DFT results

HfNAt (Pmmn, orthorhombic), two-dimensional crystal, 1 layer thick by PET-MAD-S 1.6+D3(BJ) (machine-learned potential) → E_f -1.58 eV/atom
Y2Cr2C3 (C2/m, monoclinic), N at the C position (N_{C}) (3-fold site), 1 in every 12 substituted by PET-MAD-S 1.6 (machine-learned potential) → substitution energy -1.50 eV
Y3Sc3In2N8 (P2/m, monoclinic), neutral missing N atom (v_{N}) (next to 1 In, 2 Sc and 3 Y), relative to the pure elements, supercell of 32 atoms by r²SCAN+rVV10 → energy of formation 3.75 eV
Pd4NiPt4 (I4/mmm) by HSE06 → near-Fermi-level density of states (DOS, window half-width ≈ 0.4 eV) 0.530 states/eV per atom, spin polarization near the Fermi level -43.53 %, maximum atom-resolved spin moment 1.433 μB
Zr2MoGe2 (P4/mbm, tetragonal) by LDA → E_f -0.77 eV/atom
Mg3Ag12Al (P4/mmm, tetragonal), neutral missing Ag atom (v_{Ag}) (site 4 of 5), relative to the pure elements, supercell of 32 atoms by rMS-RPBEl (remark: doubtful: it includes the strain energy of another functional's geometry) → energy of formation 0.84 eV
Mo2S2SeTe, As substituting for S (site 2 of 2) in a sheet, 12.5% As by LDA (remark: doubtful) → CBM depth below vacuum 5.11 eV
AlSb (P42/mnm) by WC → theoretical energy band gap 0.73 eV [experiment: AlSb (phase not stated): band gap 1.6 eV (indirect, conduction minimum at X)]
ZrTa2Si2 (P4/mbm, tetragonal), Ti at the Zr position (Ti_{Zr}), 1 in every 6 substituted by GGA-PBEsol → substitution energy -0.04 eV
MgP2 (Cmce, orthorhombic) by evGW0@PBEsol → theoretical largest gap near E_F 1.179 eV, theoretical occupied-unoccupied gap 1.179 eV
Mg4IrPtSi2 (P-6m2, hexagonal) by r²SCAN → a-axis length 4.222 Å, c-axis lattice parameter 8.642 Å
V8Pt (I4/mmm) by optB88-vdW (remark: doubtful: it includes the strain energy of another functional's geometry) → E_f -0.21 eV/atom
Sr2Zn3 (Cmce, orthorhombic), (110) facet, 9.9 Å slab by r²SCAN → γ_surf 0.60 J/m^2
Ru2B3 (P63/mmc, hexagonal), In at the Ru position (In_{Ru}), 1 in every 16 substituted by SOGGA11 → near-Fermi-level density of states (DOS, window half-width ≈ 0.4 eV) 0.248 states/eV per atom
Cr3Ge (Pm-3n, cubic), Ga at the Ge position (Ga_{Ge}), 1 in every 8 substituted by PET-OMAD-S (machine-learned potential) → substitution energy 0.33 eV
Zn2Mo3O8 (P63mc, hexagonal), Si at the O position (Si_{O}) (next to 2 Mo and 1 Zn), 1 in every 16 substituted by GGA-PBEsol → near-Fermi-level density of states (DOS, window half-width ≈ 0.4 eV) 0.201 states/eV per atom
Ba3ScRu2O9 (P-3m1, trigonal) by PBEsol+DMFT → largest local d moment surviving at long times in the paramagnet 1.672 μB, largest unscreened (instantaneous) d-shell local moment 2.166 μB
LaRh2SbAs (P4/nmm, tetragonal) by LDA → near-Fermi-level density of states (DOS, window half-width ≈ 0.2 eV) 0.699 states/eV per atom
Nb2MoVS8 (P-6m2, hexagonal), Sb at the S position (Sb_{S}) (site 1 of 4), doped with 12.5% antimony by r²SCAN → near-Fermi-level density of states (DOS, window half-width ≈ 0.4 eV) 0.300 states/eV per atom, spin polarization near the Fermi level -25.41 %, net spin magnetisation per cell 1.734 μB, maximum atom-resolved spin moment 0.973 μB
Hf3TiN4 (P4/mmm), C substituting for N (next to 2 Hf and 4 Ti), 1 in 16 by LDA → near-Fermi-level density of states (DOS, window half-width ≈ 0.4 eV) 0.328 states/eV per atom
Sc4AuGa3 (P4/mmm, tetragonal), Li at the Au position (Li_{Au}), 1 in every 4 substituted by r²SCAN+SOC → near-Fermi-level density of states (DOS, window half-width ≈ 0.4 eV) 0.559 states/eV per atom
CrRu2Co (P4/mmm, tetragonal) by r²SCAN (remark: doubtful) → a-axis length 3.773 Å, c-axis lattice parameter 3.593 Å
Ag2InSe2S (Cc, monoclinic) by HSE06 → near-Fermi-level density of states (DOS, window half-width ≈ 0.4 eV) 0.462 states/eV per atom
ZrF4 (Ccce, orthorhombic) by r²SCAN+D3(BJ) (remark: doubtful) → conduction-band effective mass 3.48 m₀
SnBr2 (P-3m1, trigonal), two-dimensional crystal, 2-layer stack by r²SCAN+rVV10 → ionisation energy 6.54 eV
Ag4Cu, thin (001)-oriented layer, thickness ≈ 11 Å, indexed as {103} in the underlying tetragonal cell, Pd substituted for the outermost Ag by LDA → near-Fermi-level density of states (DOS, window half-width ≈ 0.2 eV) 0.337 states/eV per atom
In4AlAs4Sb (I-4m2, tetragonal), Cd at the Al position (Cd_{Al}), 1 in every 5 substituted by GGA-PBEsol → substitution energy 0.89 eV
MgLa2Zn3Ga4 (C222, orthorhombic), Si at the Ga position (Si_{Ga}) (site 2 of 3), 1 in every 12 substituted by r²SCAN → a-axis length 6.133 Å, lattice constant b 6.141 Å, c-axis lattice parameter 10.72 Å, doped-site bond distance d_avg, averaged over the 4 nearest neighbours 2.538 Å, change in cell volume per atom -0.363 %
Li2IrCl6 (R-3, rhombohedral), two-dimensional crystal, 1 layer thick by r²SCAN+rVV10 → net magnetization 0.11 μB/atom
Cs3KV4N8 (P-4m2, tetragonal) by MACE-MPA-0 (machine-learned potential) → E_f -0.76 eV/atom
CuZn3Ga (Cmcm, orthorhombic), (010) facet, 23.0 Å slab by HISS (remark: doubtful: it includes the strain energy of another functional's geometry) → γ_surf 1.04 J/m^2
TiSiO4 (P63mc) by HSE06 → average volume per atom 20.3 Å^3/atom